| Crystal | Case | Method | Remark | log₁₀ of the surface reaction rate constant k (s⁻¹) from the adsorbed state at 25 °C | log₁₀ of the surface reaction rate constant k (s⁻¹) from the adsorbed state at 250 °C | log₁₀ of the surface reaction rate constant k (s⁻¹) from the adsorbed state at 600 °C |
|---|---|---|---|---|---|---|
| H-terminated Si(111) (one H per surface Si atom) | etch step (*Si)GeHCl2 + HF(g) + H2O(g) → *SiH + GeHCl2F(g) + H2O(g) (HF breaking the last Ge-Si back bond, with H2O as the proton's relay), 1.15 nm² cell | transition-state theory on rev-vdW-DF2//r2SCAN+rVV10 | r2SCAN+rVV10 missed its lab check on barriers | -22.2 | -8.0 | -0.5 |